Ag2GeSiTe4 in Fmm2 by HSE06 -> K0 35 GPa
NbW4 (1 1 0) surface in C2/m, #12, 12.7 Å thick layer by LDA -> electronic DOS in a window of about ±0.2 eV centered on the Fermi energy 0.660 states/eV per atom
PtPdAgGa in P4mm, #99, Ag_Pt^{0}, pure-element reservoirs, 32-atom supercell by PET-OMAD-S (machine-learned potential) -> E_f 0.8 eV
VRuFePt in Pmmm, #47 by BEEF-vdW (remark: doubtful) -> electronic DOS in a window of about ±0.4 eV centered on the Fermi energy 0.946 states/eV per atom, spin polarization near EF -23.36 %, largest single-site spin moment (m_max) 2.476 Bohr magnetons
SrCo2Ga5 in Immm by MACE-MPA-0 (machine-learned potential) -> atomic volume 18 Å³/atom
Sr3NbFe2O9 in P-3m1, #164, Nb_Sr^{0} (site 2 of 2), 45-atom supercell by HSE06 -> electronic DOS in a window of about ±0.4 eV centered on the Fermi energy 0.000 states/eV per atom, net magnetic moment of the simulation cell (spin only) 30 Bohr magnetons, largest single-site spin moment (m_max) 4.193 Bohr magnetons
Ba2AgCu (0 1 0) surface in P21/m, #11, 9.3 Å thick layer by r2SCAN+rVV10 -> E_surf 0.6 J/m^2
SnGe3Si2N8 in C2/m, #12, Si_Ge^{0} (6-fold site), pure-element reservoirs, 28-atom supercell by MACE-MPA-0 (machine-learned potential) -> E_f -2.4 eV